Neutral S_Se (site 2 of 3) in Mo3WS5Se3 (P3m1, No. 156) (36-atom cell, from the pure elements) was studied in LDA (remark: doubtful: it includes the strain energy of another functional's geometry), where its formation energy equals -0.86 eV.

The (110) surface of MnCoPd2 (Pmmm) (6.7 Å film) was studied in r²SCAN, where its magnetic moment equals 1.74 μB/atom.

The (0 0 1) surface plane of CdO (cadmium oxide) (Fm-3m, No. 225) (9.4 Å film) was studied in r²SCAN, where its ionization potential equals 5.01 eV.

A 2D slab of H3OCl was studied in PBE, where its lattice constant a equals 4.766 Å.

Within r²SCAN, NaLi5S6 (Amm2) (remark: doubtful: it includes the strain energy of another functional's geometry) is found to have an energy of mixing from NaS and LiS in the P-62m structure of 18.70 meV/atom.

alpha-molybdenum diboride (P6/mmm, No. 191) was studied in PBEsol, where its resistivity times mean free path, ρλ (along c) equals 4.577 10⁻¹⁶ Ω m².

Within r2SCAN+SOC, Ti_Lu in fluorite-type lutetium dihydride (1 in 8) is found to have a substitution energy of 1.15 eV.

the FeB-type YNi(0 1 0) surface (4.1 Å film) was studied in PBE, where its mean distance to the nearest neighbour equals 2.496 Å, its distance between the film's outermost nuclei equals 2.087 Å and its shortest distance between two atoms equals 2.330 Å.